Calculated properties

[DFT-r2SCAN] Be2Ge3O8 (P21/c): K_0 = 203 GPa
[DFT-HSE06] LaInTi2O6 (Fm-3m): average volume per atom = 12 Å³ per atom
[r²SCAN+rVV10] SnPo (R3m): G-modulus = 19 GPa, modulus of elasticity = 47 GPa
[DFT-r2SCAN] half-Heusler MgPtSb (F-43m): ρ(300 K) = 12 μΩ-cm
[DFT-r2SCAN] WMo2Tc3Al (P4/mmm): average volume per atom = 15 Å³ per atom
[phonons at Γ and the response to a field (r²SCAN)] LiSrBi (Pnma), temperature: 600, bands: hse06, carriers: electrons, doping: 19: relative permittivity ε_r (static, AMSET input) = 18.2, effective PO phonon energy ħω_PO = 18 meV
[DFT-r2SCAN] AlP (Iba2): K_0 = 84 GPa; vs experimental value: AlP (F-43m): bulk modulus = 95 GPa
[DFT-r2SCAN] Cu7Be6 (R-3m), (10-17) slab: WF = 4.7 eV
[DFT-r2SCAN] Hf2TiNb3O9N3 (P21), (11-3) surface: surface energy γ = 1.3 J/m2
[DFT-PBEsol] Ta6InSb (Pm-3), (312) slab: surface energy γ = 2.2 J/m2
[PBEsol, with HSE06's band energies] LiAl3SiAs2 (P3m1), carriers: holes: μ_h (best axis, full matrix elements) = 270 cm²/(V s), μ_h ⊥ c (tetragonal, trigonal or hexagonal) = 270 cm²/(V s), c-axis hole mobility (tetragonal, trigonal or hexagonal crystal) = 28 cm²/(V s), hole weighted mobility μ_w = 99 cm²/(V s), hole momentum relaxation time = 47 fs, magnitude of the thermoelectric power α for hole doping of 10¹⁸ cm⁻³ within that model = 400 uV/K
[r²SCAN+rVV10] ordered W0.5Mo0.5TeS (Pmma): magnetic moment per atom = 0.0 μB per atom
[DFT-PBEsol] ScHfCu4 (P4/mmm), (001) slab: surface energy γ = 2.0 J/m2
[r²SCAN, at 300 K with vibrations] Co4RhIr (P4/mmm): vibrationally corrected r²SCAN volume at 300 K = 12.38 Å³ per atom
[DFT-PBEsol] ScTi2Os3 (P4/mmm), (103) slab: surface energy γ = 2.9 J/m2
[DFT-r2SCAN] Cu2MgCr4S8 (R-3m) (remark: the magnetic order is undecided): magnetic moment per atom = 0.8 μB per atom
[DFT-r2SCAN] SrTa4O11 (P6322): largest principal value of the r2SCAN BTE lattice thermal conductivity tensor at 300 K = 3.43 W/(m·K)
[Meep, on r²SCAN+rVV10 with the gap of HSE06] Ag3PS4 (Cm): extinction ratio of the wire grid at 193 nm = 33.2 dB, transmission of the wire grid at 193 nm = 27 %
[DFT-r2SCAN] Y3S4 (Pm-3m): rms Fermi velocity = 8.21 10⁵ m/s, Drude plasma frequency for E ∥ a = 3.87 eV, ω_p,b = 3.87 eV, plasma energy along the c direction = 3.87 eV
[phonons alone in PBEsol, with the spins held in order, at 300 K] Fe5Co4Al (P4/m): phonon-limited electrical resistivity at 300 K = 4.77 μΩ-cm, electron mean free path due to electron-phonon scattering at 300 K = 33.0 nm
[r²SCAN+rVV10] BiSbPo (P3m1): calculated energy band gap = 0.0 eV
[r²SCAN, from the Fermi surface] BaNi2Ge2 (I4/mmm): average plasma frequency = 4.57 eV
[r²SCAN+rVV10] BaPtP2O7 (C2/m): average volume per atom = 15 Å³ per atom
[DFT-r2SCAN] Hf6Ni5Sb8 (I-4): calculated energy band gap = 0.1 eV
[r²SCAN+rVV10] Pt2IrTe4 (R-3m): G-modulus = 27 GPa, modulus of elasticity = 72 GPa
[r²SCAN+rVV10] Sr2AgO3 (Cmcm): crystal density = 5.95 g/cm3, E_hull (compound itself excluded from the hull) = 11 meV per atom, energy of cohesion = 4.74 eV/atom
[r²SCAN+rVV10] Ca2YS3 (P-3m1): G-modulus = 51 GPa, modulus of elasticity = 125 GPa
[r²SCAN+rVV10] HgZn3BeSe5 (P1): average volume per atom = 22 Å³ per atom
[r²SCAN+rVV10] TiSnCl6 (R3), (11-23) slab: surface energy γ = 0.2 J/m2
[an optimally tuned hybrid (PBE-based)] zinc-blende ZnS (F-43m): tuned fraction of short-range exact exchange = 30.9 %, spread of the Wannier function used for tuning = 2.99 Å²
[r²SCAN+rVV10] MoO2F2 (Fmm2): G-modulus = 32 GPa, modulus of elasticity = 76 GPa
[a learned potential, harmonic, on a structure that the potential relaxed and DFT didn't] Ca2ZnAs2 (Cmc21), element: Zn: minimum optical mode frequency at Γ from a machine-learning force field (MLFF, imaginary modes negative) = 86 cm^-1, highest Γ-point phonon frequency without LO-TO splitting (machine-learning potential) = 269 cm^-1, lowest phonon frequency at cell-doubling wavevectors from a machine-learning potential (negative if imaginary) = 41 cm^-1, MLIP minimum phonon frequency ω_min (negative if imaginary, otherwise 0) = 0 cm^-1, upper limit of the phonon spectrum predicted by an ML potential = 272 cm^-1, MLIP-predicted mean phonon wavenumber = 158 cm^-1